First-principles data

* ordered Hf0.25Ti0.75N (space group #221): r2SCAN volume 10 Å³/atom
* AuIn2 (space group #15): PBEsol mean distance from the In site to its 5 nearest neighbours 2.935 Å
* MgTe (space group P42/mnm), at 1.5 GPa: r2SCAN static permittivity 7; vs measured: MgTe (β, wurtzite, P63mc) at ambient pressure: static permittivity 6.1
* InGa5P3As3 (space group P3m1): rSCAN calculated smallest direct gap 0.650 eV
* ScCd3AlO6 (space group R3m): r2SCAN energy of formation -2.2 eV/atom
* FeRh2In (space group P4/mmm), at 12 GPa: PBEsol lowest optical phonon at the zone centre (negative if imaginary) 150.9 cm⁻¹
* MoPt3 (space group #194): HSE06 calculated band gap 0.0 eV
* Ti6Co4CuAg (space group #139): PBEsol+DMFT calculated band gap 0.0 eV